Calculated properties

Within r2SCAN+rVV10, Cu(111) under a methylated silica monolayer that faces it with 2 metal-bound oxygens and 2 hydroxyl groups per Si8O12 cell (low-k insulator, modelled) (remark: an idealized interface) is found to have a closest Cu-H distance of 2.26 Å, a closest Cu-O distance of 2.06 Å, a closest Cu-Si distance of 3.20 Å, a work function including the monolayer's own dipole of 3.61 eV and a Bader charge of the monolayer per cell of -1.43 e.